| Compound | Space group | Case | Functional | Remark | Result |
|---|---|---|---|---|---|
| Ge₄SeS₃ | P1̄, triclinic | scandium replacing germanium (ScGe), alloy with ordered site occupancy, 2i crystallographic site with 3 adjacent sulfur atoms, 2.44 Å away on average | HSE06 | less sure for a partly filled d or f shell; this method missed its lab check | E(+1/0) - E_VBM 1.27 eV; E_CBM - E(+1/0) 0.37 eV |
| zircon-type ZrSiO₄ | - | platinum interstitial defect (Ptᵢ) | r2SCAN with HSE06 band edges | a lower state may be missing; spin-orbit coupling matters here, and is left out; less sure for a partly filled d or f shell; an unsure finite-size correction; a charge may not be stable; the host's gap may be too narrow | E(+4/+3) - E_VBM 1.41 eV; E_CBM - E(+4/+3) 5.04 eV; E(+3/+2) - E_VBM 1.61 eV; E_CBM - E(+3/+2) 4.84 eV |
| an adatom of Pt on free-standing monolayer 1T-ZrS2 | - | - | dielectric-dependent range-separated hybrid r2SCAN | one charge is never the lowest in HSE06 (negative U); such values missed their lab check | E(+1/0) - E_VBM 0.75 eV; E_CBM - E(+1/0) 2.11 eV; Fermi-level position of the +1/0 charge-state transition, with the vacuum level as zero -6.76 eV |
| GaAlSb2 | P-4m2 | Ba on Ga's site, an ordered alloy | r2SCAN+rVV10 with HSE06 band edges | spin-orbit coupling matters here, and is left out; this method missed its lab check | E(0/-1) - E_VBM 0.21 eV; E_CBM - E(0/-1) 0.89 eV |
| Al₂SbAs | P4̄m2, tetragonal | fluorine interstitial defect (Fᵢ), chemically ordered alloy | DD-RSH-CAM | not converged with the cell's size; a lower state may be missing; spin-orbit coupling matters here, and is left out; a charge may not be stable; this method missed its lab check | E(+1/0) - E_VBM 0.17 eV; E_CBM - E(+1/0) 1.25 eV; E(0/-1) - E_VBM 0.41 eV; E_CBM - E(0/-1) 1.01 eV |
| Al₃InP₄ | P4̄3m, cubic | titanium replacing indium (TiIn), chemically ordered alloy | G₀W₀@r2SCAN + r2SCAN relaxation energies | less sure for a partly filled d or f shell; the host's gap may be too narrow; not converged with the cell's size; not checked against measurements | E(+1/0) - E_VBM 1.43 eV |
| c-boron nitride | - | complex formed by magnesium replacing boron and magnesium replacing boron (MgB–MgB), energetically preferred configuration in each charge state | HSE06 | not checked against measurements | E(0/-1) - E_VBM 0.52 eV; pressure coefficient of the (0/-1) transition level relative to the valence band maximum 2 meV/GPa; d(EC − ET)/dp, 0/-1 level 1 meV/GPa |
| zinc-blende indium phosphide | F4̄3m, cubic | ruthenium replacing indium (RuIn), energetically preferred configuration in each charge state | r2SCAN | - | E(+1/0) - E_VBM 0.74 eV; pressure coefficient of the (+1/0) transition level relative to the valence band maximum -8 meV/GPa; d(EC − ET)/dp, +1/0 level 93 meV/GPa |